Calculated properties

Ti4In2CO in P-3m1, -1.5% biaxial strain in the (0001) plane / r²SCAN / density of states within about 0.2 eV of the Fermi level: 0.480 states/eV per atom
fcc aluminum, external pressure of 8 GPa / GGA-PBEsol / density of states within about 0.2 eV of the Fermi level: 0.365 states/eV per atom / mean Fermi velocity: 14.71 10⁵ m/s
indium (In) in No. 221 / LDA / density of states within about 0.2 eV of the Fermi level: 0.533 states/eV per atom / mean Fermi velocity: 13.55 10⁵ m/s / elastic constant C11: 99.26 GPa / elastic constant C12: 18.71 GPa / elastic constant C44: -4.45 GPa
MoAs in I41md / LAK / density of states within about 0.2 eV of the Fermi level: 0.595 states/eV per atom / mean Fermi velocity: 3.967 10⁵ m/s
ZrTaPtZn in No. 99 / GGA-PBEsol / density of states within about 0.2 eV of the Fermi level: 0.933 states/eV per atom / mean Fermi velocity: 3.750 10⁵ m/s
half-Heusler CoMnSb / r²SCAN / density of states within about 0.2 eV of the Fermi level: 0.560 states/eV per atom / mean Fermi velocity: 3.638 10⁵ m/s / spin polarisation near the Fermi level: 72.75 % / largest spin moment on one atom: 3.459 μB
NbMnCo₃Cu₃ in No. 115 / GGA-PBE (remark: doubtful) / density of states within about 0.2 eV of the Fermi level: 0.467 states/eV per atom / spin polarisation near the Fermi level: -35.30 %
Pt₅RuGe₂Si in No. 6 / GGA-PBE / density of states within about 0.2 eV of the Fermi level: 0.540 states/eV per atom
Au₃In₂Ag in No. 12, external pressure of 2 GPa / GGA-PBEsol / density of states within about 0.2 eV of the Fermi level: 0.276 states/eV per atom
Nb₂MoN₃ in No. 71 / LDA / density of states within about 0.2 eV of the Fermi level: 0.536 states/eV per atom
A15 Zr₃Sn / LDA / density of states within about 0.2 eV of the Fermi level: 1.384 states/eV per atom
NaNdBiI in P4/mmm / GGA-PBE (remark: doubtful: the run may have ended in a false, metastable or unconverged electronic or spin state) / density of states within about 0.2 eV of the Fermi level: 4.346 states/eV per atom / mean Fermi velocity: 0.367 10⁵ m/s / spin polarisation near the Fermi level: 96.73 % / largest spin moment on one atom: 3.137 μB
tungsten trisulfide (WS₃) in No. 74, biaxially strained by -1% in the (010) plane / GFN1-xTB (tight binding) / density of states within about 0.2 eV of the Fermi level: 0.428 states/eV per atom / energy relative to the unstrained cell: 2.051 meV/atom / mean in-plane stress, positive in tension: -2.018 GPa
NaCl-type neodymium monosulfide, +2.4% uniaxial deformation along [001], cell otherwise fixed / SCAN / density of states within about 0.2 eV of the Fermi level: 1.243 states/eV per atom / mean Fermi velocity: 2.274 10⁵ m/s / spin polarisation near the Fermi level: 75.34 % / largest spin moment on one atom: 2.945 μB
delta-TaN in Fm-3m / LAK (remark: doubtful) / density of states within about 0.2 eV of the Fermi level: 0.371 states/eV per atom
BC8 tin / LAK / density of states within about 0.2 eV of the Fermi level: 0.224 states/eV per atom / energy relative to the diamond structure: 142.4 meV/atom